- gas-phase abstraction MoCp2Cl2 + SiCl3 → MoCp2Cl + SiCl4: ωB97X-D3(BJ) Hirshfeld charge on the Mo in the first product 0.41 e, Si-Cl distance (new bond in the second product) 2.02 Å, Si-Cl Mayer bond order (new bond in the second product) 1.25, Hirshfeld charge on the Si in the second product 0.34 e
- the gas-phase abstraction MoH2(EtCp)2 + O → MoH(EtCp)2 + OH: ωB97X-D3(BJ) Hirshfeld charge on the Mo in the first product 0.36 e, O-H distance (new bond in the second product) 0.98 Å, O-H Mayer bond order (new bond in the second product) 0.99, Hirshfeld charge on the O in the second product -0.17 e